tetragonal Hf$_{2}$Pt$_{9}$Ga (P4/mmm), neutral gallium-on-platinum antisite defect (site 2 of 4), 24-atom cell, chemical potentials of the pure elements / r2SCAN+D3(BJ)-ATM / energy of formation: 1.06 eV
monoclinic In$_{4}$GaPSb$_{4}$ (Cm), neutral indium vacancy (site 1 of 4), 30 atoms per supercell / r²SCAN / mean radial displacement of the defect's first coordination shell (positive outward): -0.233 Å / max. displacement of host atoms: 0.455 Å
TiCu2Ni3 (Imm2) / r²SCAN / crystal density: 8.237 g/cm3 / mean nearest-neighbor separation: 2.432 Å / a-axis lattice constant: 4.614 Å / cell parameter along the b axis: 4.680 Å / c: 6.554 Å / average bond length from Cu to its 6 closest atoms: 2.316 Å
Sc2S3 (Fddd), (001) surface, 5.5 Å film / GGA-PBEsol / conduction band minimum below the vacuum level: 3.89 eV